First-principles data

With PET-MAD-S 1.6 (machine-learned potential), we obtain for Hf₈C₃As₂N₃ (P-3m1, #164) a ΔE_f of -1.41 eV atom⁻¹.
Calculations on Ru₂Rh₃Pt₄ (C2/m, #12) with PET-MAD-S 1.6 (machine-learned potential) yield a ΔE_f of -0.03 eV atom⁻¹.
With HSE06, we obtain for W3Mo (I4/mmm) (remark: doubtful: it includes the strain energy of another functional's geometry) a ΔE_f of 0.00 eV atom⁻¹.
With r2SCAN, we obtain for Rh5NiIn6 (P2/m) a ΔE_f of -0.44 eV atom⁻¹.
With HSE06, we obtain for Ba₃Ga₄Si₂ (C2/m, #12) (remark: doubtful: it includes the strain energy of another functional's geometry) a ΔE_f of -0.52 eV atom⁻¹.
Calculations on NbRuAu (Cmcm) with r2SCAN yield a ΔE_f of -0.19 eV atom⁻¹.
With r2SCAN, we obtain for RbAlSe₂ (Ama2, #40) a ΔE_f of -1.33 eV atom⁻¹.
Calculations on ScHfRhZn (P4mm, #99) with r2SCAN yield a ΔE_f of -0.65 eV atom⁻¹.